K3VO4 (space group P213)
functional: HSE
calculated least direct gap: 5.74 eV

NbRbSe2 (space group No. 194)
functional: r2SCAN+rVV10
calculated least direct gap: 1.08 eV

Na2HgGeO4 (space group Pmn21)
functional: HSE
calculated least direct gap: 2.97 eV

Ga2HgS3Br2 (space group No. 38)
functional: HSE
calculated least direct gap: 2.49 eV

AlCdCuS3 (space group No. 8)
functional: HSE
calculated least direct gap: 1.93 eV
calculated band gap with spin-orbit coupling: 1.93 eV

LiCuHgHfO4 (space group P2/c)
functional: r²SCAN
calculated least direct gap: 2.12 eV

Lu5Y6AgO18 (space group Cm)
functional: HSE
calculated least direct gap: 2.06 eV
calculated band gap with spin-orbit coupling: 2.00 eV

ScRbI3 (space group No. 194)
functional: HSE
calculated least direct gap: 1.60 eV

YHfTaO6 (space group P212121)
functional: HSE
calculated least direct gap: 5.90 eV
density: 8.06 g/cm³
energy above competing phases: 24 meV/atom

AgLi2Sb (space group No. 216)
functional: HSE
calculated least direct gap: 0.91 eV

H2BPO5 (space group No. 1)
functional: HSE
calculated least direct gap: 8.84 eV

SnGaLaSrO6 (space group No. 4)
functional: HSE
calculated least direct gap: 4.43 eV
calculated band gap with spin-orbit coupling: 4.39 eV

HfTiSe3S (space group Pm)
functional: HSE
calculated least direct gap: 0.73 eV
calculated band gap with spin-orbit coupling: 0.45 eV
density: 5.31 g/cm³
energy above competing phases: 26 meV/atom

Be8Se9 (space group No. 8)
functional: HSE
calculated least direct gap: 0.82 eV

NbNiO3 (space group No. 2)
functional: HSE
calculated least direct gap: 1.50 eV
calculated band gap with spin-orbit coupling: 1.45 eV

Pt3Zn2O8 (space group No. 212)
functional: HSE
calculated least direct gap: 2.47 eV
calculated band gap with spin-orbit coupling: 2.54 eV